## ordered Hf0.5Zr0.5O2 (Pc), H(i) center, polar orthorhombic phase, Hf and Zr in alternate (001) planes, charge 0, spin 1/2, about C1 symmetry, nucleus: H with 1 O at 1.01 Å, 2 Hf at 2.41 to 2.43 Å and 1 Zr at 2.56 Å, part of the defect, 2.56 Å from the atom with the most spin
HSE06 hybrid DFT results
remark: this charge is never the stable one
¹H A-tensor principal component of least magnitude: 0.89 MHz
middle principal ¹H HFC value by magnitude: -2.22 MHz
¹H principal hyperfine coupling constant (largest in magnitude): 54.2 MHz

## amorphous InGaZnO4 with a low mass density of 5.24 g cm⁻³, In atom (bonded to 6 O; 3.74 Å from the defect) at an O vacancy holding one H (charge -1; as H on metal; the missing O was bonded to 1 In, 1 Ga and 1 Zn; nearest metals In at 1.5 Å, Ga at 1.7 Å, Zn at 1.9 Å, Zn at 3.4 Å and Zn at 3.4 Å)
LAK on r²SCAN geometries results
remark: such values missed their lab check, which had only other elements; a learned potential made the glass; metals trap two of the electrons, and in HSE06 such forms are almost never as stable as charge +1
indium-115 quadrupolar coupling C_Q: 163 MHz

## interstitial H in amorphous In-Ga-Zn oxide (In:Ga:Zn = 2:3:1), mean over sites
HSE06 (relaxed in HSE06) results
remark: a learned potential made the glass; not checked against measurements; in r2SCAN it would probably ionise first at some sites
lowest barrier for a single H hop between metal atoms, charge state -1: 0.93 eV

## tantalum mononitride (P-6m2), Al diffusion via vacancies, Ta-site substitutional–vacancy pair, vacancy also on the Ta site
PBEsol on r²SCAN geometries results
remark: the same calculation in r2SCAN missed its lab check; a structure wasn't relaxed in its final electronic state
extrinsic diffusion activation energy (fixed vacancy concentration): 2.92 eV

## gas-phase dissociation Hacnac → CH3NHC(CH)CH3 + CH3CO, parent molecule: 4-methylamino-3-penten-2-one
CCSD(T)//ωB97X-D3(BJ) results
remark: not checked against measurements
dissociation energy at 0 K: 4.56 eV

## aluminum antimonide (F-43m), Cu(i) center
r²SCAN+rVV10 results
remark: the guest may have taken a host atom's site; this charge state isn't settled
Q_Bader(Cu), q = -1: -0.27 e

## gas-phase reaction ZrCl(NMe2)3 → Zr(NMe2)3 + Cl
PBE0-D3(BJ) results
remark: not checked against measurements
BDE_298: 520.0 kJ/mol
reaction entropy at a temperature of 298 K and a pressure of 1 bar: 135 J/(mol K)

## breakdown of CCCHCHCCC already adsorbed on ruthenium (0001) into CCHCHCC* and C2*
optB88-vdW//rev-vdW-DF2 results
remark: not checked against measurements
reaction energy with each species adsorbed separately: -0.05 eV

## gaseous TiI⁺, triplet, cation of: titanium monoiodide
ωB97M-V//ωB97X-D3(BJ) results
remark: the singlet is spin-contaminated, so the true gap is probably about twice this
electronic energy difference (singlet minus triplet): 0.41 eV

## aqueous-phase conversion of [Si(C2H4NO2)(OH)4]⁻ to [Si(C2H4NO2)2(OH)3]⁻ by C2H5NO2 with release of H2O, ligand, in any protonation state: glycinate
LC-ωPBE-D3(BJ)/SMD//B3LYP-D4 with no outer waters results
remark: not checked against measurements, and ωB97M-V/SMD's mean absolute error on binding constants is 8.1 log units
base-10 logarithm of the equilibrium constant at 25 °C: -3.7

## the aqueous reaction H2O + GeHF(SiH3)2 → H2 + GeF(OH)(SiH3)2, undissociated molecules at 1 mol/L in pure water, no explicit solvent
PBE0-D3(BJ)/SMD//B3LYP-D4 results
remark: checked against only a few measurements
ΔG of reaction (25 °C): -8.6 kJ/mol

## gas-phase dissociation GeH(vinyl)⁺ (rearranged) → GeH + C2H3⁺
ωB97M-V//ωB97X-D3(BJ) results
remark: not checked against measurements
fragmentation energy at 0 K: 4.33 eV

## InBr3 adsorbed on hydroxylated α-Al2O3(0001) with 15.3 × 10¹⁴ bridging OH per cm², intact molecule, surface coverage 0.73 nm^-2
r²SCAN+rVV10 results
net atoms-in-molecules (Bader) charge on the adsorbate: -0.08 e
vacuum level shift ΔE_vac due to adsorption: 1.76 eV

## clean (-111) surface of monoclinic HfO2, one impact of a neutral 5 eV H atom, incident along the normal, aimed at a point 0.1 Å from the highest Hf atom, on a line that passes 1.69 Å from O at the top and 0.10 Å from Hf 0.9 Å below the top, slab at 0 K, at the moment of the greatest force on the projectile
r2SCAN meta-GGA results
remark: not checked against measurements; one trajectory, not a mean
potential energy with respect to the substrate at rest and the projectile at infinite separation: 4.91 eV

## the Rh vacancy on fcc Rh(110), ideal cut
DFT (PBEsol) results
remark: not checked against measurements
formation energy E_f, bulk reference: 0.57 eV

## V_O defect in amorphous In-Ga-Zn oxide, In/Ga/Zn = 3/2/1, 174-atom supercell, sample 3
HSE06 (relaxed in HSE06) results
remark: a learned potential made the glass; not checked against measurements; the RPA puts such levels lower in energy
energy of the conduction band minimum relative to the (+2/0) transition level, between each charge state's most favourable site: -0.35 eV

## gaseous RhHF5
r²SCAN-D4//ωB97X-D3(BJ) results
remark: the doublet is spin-contaminated, so the true gap may be twice this; a species has a lower, rearranged form
energy of the doublet relative to the quartet: 146.2 kJ/mol

## Si(100)-(2×1), with one OH and one H on each dimer, and every OH on the same side of the row, then modified (OH replaced by Cl: 3.4 per nm²), recoil ejection of Cl from the surface, kick along the outward normal to the Cl atom, which has 1 Cl-Si bond to the surface and is outermost, 1.18 nm² cell at 0 K
r2SCAN meta-GGA results
bond length d_Cl–Si to the substrate before the impulse: 2.07 angstrom
Bader effective charge of the struck chlorine atom before momentum transfer: -0.75 e

## gaseous ZrEt⁺, triplet, rearranged, cation of: ethylzirconium
ωB97X-D3(BJ) results
Hirshfeld charge of the zirconium atom: 0.90 e
unpaired spin population on zirconium from Hirshfeld analysis: 1.91

## Ga2Cl6 adsorbed on bare Cu(111), coverage 1.14 per nm², reacted: split into Ga2Cl3 (on Cu) and 3 × Cl (on Cu), 4 Ga-Cl bonds opened
rev-vdW-DF2 results
remark: the same calculation in r2SCAN+rVV10 missed its lab check; other products may be lower
reaction energy for chemisorption from the gas, with reaction at the surface (negative = exothermic): -3.02 eV

## the gas-phase dissociation SbBr → Sb + Br
CCSD(T)//ωB97X-D3(BJ) results
remark: not checked against measurements
dissociation energy at 0 K: 2.47 eV

## the reaction CHCHCCHCHC* → CHCCHCHC* + CH* on Ni(111)
r²SCAN+rVV10//rev-vdW-DF2 results
remark: not checked against measurements
reaction energy with each species adsorbed separately: 0.00 eV

## K adatom on free-standing O-doped 1H-WS2 monolayer (one upper-face S replaced by O)
r²SCAN+rVV10 results
remark: this method missed its lab check
E_sheet + E_free atom − E_sheet+atom at the most stable site: 1.92 eV
transition-state energy for penetration relative to the free atom: 9.16 eV
energy relative to bulk K at its deepest site: -1.00 eV
energy relative to bulk K at the transition state for passing through: 10.08 eV
relative energy of the deepest site (zero: adatom on pristine sheet): -0.44 eV
energy of the penetration transition state referenced to the adatom on the pristine sheet: 10.64 eV

## second transition state in the aqueous cleavage of the Si-Si bond of SiH2(OH)-SiH2SiH3 (a cluster model of silicon) by F⁻, 3 further explicit waters, etchant at 1 mol/L, associative path; at this point: Si-Si breaks
ωB97M-V/SMD//B3LYP-D4 results
bond order (Wiberg) of the Si–Si linkage to the departing fragment: 0.34
intrinsic atomic orbital (IAO) charge on the Si center: 1.31 e
leaving-silicon IAO charge: -0.29 e